Calculated properties

[r2SCAN+U+rVV10] AgFe2Br8 (C2/m): net moment = 0.00 μB/atom
[r2SCAN] Ti2PdCu2Zn2 (R-3m): net moment = 0.00 μB/atom
[r2SCAN] K2NaPbF8 (P2/m): net moment = 0.08 μB/atom
[r2SCAN] UAuSn (P63/mmc): net moment = 0.00 μB/atom
[r2SCAN] La5Au2Zn (I4/mcm): net moment = 0.10 μB/atom
[r2SCAN] FeRuRh2Ir4 (P4/mmm): net moment = 0.00 μB/atom
[r2SCAN] Ra4YIr3O12 (R-3m): net moment = 0.00 μB/atom
[r2SCAN] Mo3Cr3Ga2 (R32): net moment = 0.09 μB/atom
[r2SCAN] Ba3Sr4In (P4/mmm): net moment = 0.00 μB/atom
[r2SCAN] Cu2RuGa (P4/mmm): net moment = 0.21 μB/atom
[r2SCAN] FeNiP (P4/nmm): net moment = 0.00 μB/atom
[r2SCAN] V3Zn2 (I4/mmm): net moment = 0.00 μB/atom
[r2SCAN] Fe2Co4Ga2C (I4/mmm): net moment = 0.00 μB/atom
[r2SCAN] Sr3CuSb2O9 (C2/m): net moment = 0.00 μB/atom
[r2SCAN] ZrIrP (P-62m): net moment = 0.04 μB/atom
[r2SCAN] Y3ZrFe8 (R3m): net moment = 1.17 μB/atom
[r2SCAN] pyrochlore ytterbium digermanate: net moment = 0.18 μB/atom
[r2SCAN] V2Au3 (P4/nmm): net moment = 0.00 μB/atom
[r2SCAN] ScFe4Sn (F-43m): net moment = 1.66 μB/atom
[r2SCAN] NaAm3TaO6 (R-3c): net moment = 0.00 μB/atom
[r2SCAN+rVV10] LiCrGeTe3 (P21/m): net moment = 0.00 μB/atom
[r2SCAN] V2CrB2 (P4/mbm): net moment = 0.03 μB/atom
[r2SCAN] CoRhSi (P4/nmm): net moment = 0.00 μB/atom
[r2SCAN] Ti4TaAl3 (P4/mmm): net moment = 0.00 μB/atom